| Crystal | Case | Theory | Remark | Solute binding energy relative to a substitutional site in bulk Ir, negative if bound [eV] |
|---|---|---|---|---|
| In at the Σ5 symmetric tilt grain boundary on the (310) plane with [001] tilt axis in fcc Ir | substituting on the most compressed Ir site, one solute atom per 0.94 nm² | r²SCAN | this method missed its lab check | -0.11 |